Computed values

Calculations on CsAlS2 (space group C2/c) with r2SCAN yield a min. Cs–1NN distance of 3.692 angstrom and a longest center-to-vertex distance in the Cs coordination polyhedron of 3.771 angstrom.

With HSE06, we obtain for cesium hexafluoroosmate(V) (space group R-3, No. 148) (uniaxially strained by +3% along [1-100], zero transverse strain) (remark: doubtful: two programs disagree under PBEsol) a min. Cs–1NN distance of 3.212 angstrom and a longest center-to-vertex distance in the Cs coordination polyhedron of 3.394 angstrom.

Calculations on CsRbOsO2F4 (space group Cm, No. 8) with r2SCAN yield a min. Cs–1NN distance of 3.048 angstrom and a longest center-to-vertex distance in the Cs coordination polyhedron of 3.357 angstrom.